{"compound": "InGaZnO4 in a low-density amorphous state at 5.53 g/cm³", "system": "O atom (bonded to 1 In, 2 Ga and 1 Zn at 1.92 to 2.28 Å), undefected host, quenched structure no. 2", "method": "HSE06 on r²SCAN geometries", "remark": "such values missed their lab check; a learned potential made the glass", "¹⁷O quadrupolar coupling constant C_Q [MHz]": 2.11}
{"compound": "amorphous In-Ga oxide (In:Ga = 1:1)", "system": "O atom (bonded to 3 In and 1 Ga; 3.20 Å from the defect) at an O vacancy (charge 0; the missing O was bonded to 1 In and 2 Ga; nearest metals Ga at 1.5 Å, Ga at 1.6 Å, In at 2.3 Å, In at 3.5 Å and Ga at 3.6 Å)", "method": "HSE06 on r²SCAN geometries", "remark": "such values missed their lab check; a learned potential made the glass; includes a lasting rearrangement of the glass; the sign means little, as η is near 1", "¹⁷O quadrupolar coupling constant C_Q [MHz]": 2.27}
{"compound": "In-Ga-Zn oxide (amorphous, 1:3:6 metal atomic ratio)", "system": "O atom (bonded to 2 Ga and 1 Zn; 3.34 Å from the defect) at interstitial H (charge -1; as a hydroxyl; nearest metals Zn at 2.4 Å, Zn at 2.5 Å, Ga at 2.8 Å, Ga at 2.9 Å and Zn at 2.9 Å)", "method": "HSE06 on r²SCAN geometries", "remark": "such values missed their lab check; a learned potential made the glass; it may ionize in a larger cell; metals trap two of the electrons, and in HSE06 such forms are almost never as stable as charge +1", "¹⁷O quadrupolar coupling constant C_Q [MHz]": 4.94}
{"compound": "indium gallium oxide (amorphous, 3 In per 1 Ga)", "system": "O atom (bonded to 3 In; 2.68 Å from the defect) at an O vacancy (charge +2; the missing O was bonded to 3 In; nearest metals In at 2.2 Å, In at 2.3 Å, In at 2.3 Å, In at 3.6 Å and In at 3.6 Å)", "method": "DFT (r2SCAN)", "remark": "such values missed their lab check; a learned potential made the glass", "¹⁷O quadrupolar coupling constant C_Q [MHz]": 5.88, "electric field gradient asymmetry parameter": 0.11}
{"compound": "In-Ga-Zn oxide (amorphous, 4:2:3 metal atomic ratio)", "system": "O atom (bonded to 1 In, 1 Ga and 1 Zn; 3.03 Å from the defect) at interstitial H (charge -1; as a hydroxyl; nearest metals Zn at 2.7 Å, Ga at 2.7 Å, Zn at 2.7 Å, In at 2.8 Å and In at 3.0 Å)", "method": "LAK on r²SCAN geometries", "remark": "such values missed their lab check; a learned potential made the glass; metals trap two of the electrons, and in HSE06 such forms are almost never as stable as charge +1; includes a lasting rearrangement of the glass", "¹⁷O quadrupolar coupling constant C_Q [MHz]": 4.89}
{"compound": "amorphous In-Zn oxide (In:Zn = 1:1)", "system": "O atom (bonded to 2 In and 2 Zn; 2.59 Å from the defect) at an O vacancy holding one H (charge +1; as H on metal; the missing O was bonded to 4 In; nearest metals In at 2.1 Å, In at 2.2 Å, In at 2.8 Å, Zn at 3.2 Å and In at 3.2 Å)", "method": "DFT (r2SCAN)", "remark": "such values missed their lab check; a learned potential made the glass; includes a lasting rearrangement of the glass", "¹⁷O quadrupolar coupling constant C_Q [MHz]": -3.45, "electric field gradient asymmetry parameter": 0.81}
{"compound": "indium gallium oxide (amorphous, 1 In per 2 Ga)", "system": "O atom (bonded to 2 In and 2 Ga; 3.55 Å from the defect) at an O vacancy (charge 0; the missing O was bonded to 1 In and 2 Ga; nearest metals Ga at 1.4 Å, Ga at 2.0 Å, In at 2.1 Å, Ga at 3.4 Å and Ga at 3.4 Å)", "method": "LAK on r²SCAN geometries", "remark": "such values missed their lab check; a learned potential made the glass", "¹⁷O quadrupolar coupling constant C_Q [MHz]": -3.34}
{"compound": "In-Ga-Zn oxide (amorphous, 2:2:1 metal atomic ratio)", "system": "O atom (bonded to 3 In and 1 Zn at 2.15 to 2.23 Å), undefected host, quenched structure no. 7", "method": "DFT (r2SCAN)", "remark": "such values missed their lab check; a learned potential made the glass", "¹⁷O quadrupolar coupling constant C_Q [MHz]": 2.15, "electric field gradient asymmetry parameter": 0.76}